Computed values

| Compound | Case | Theory | Remark | non-dissociative adsorption energy (negative if bound) [eV] |
|---|---|---|---|---|
| a-SiO₂ (4.1 OH/nm²) | MoF6 adsorbed on a full inhibitor layer of trimethoxy(propyl)silane (bound by Si(nPr)(OMe)3 + H* → SiC5H13O2* + CH4O; 2.8 per nm²), 1.45 nm² supercell | r2SCAN+rVV10 | not checked against measurements; one patch of a glass that a learned potential made; the slab has a lower form | -0.32 |